Simulation summary

Sc6Al2CN (space group Fm-3m, cubic), uniaxially strained by -1.2% along [111] / WC / density of states within about 0.2 eV of the Fermi energy: 0.334 states/eV per atom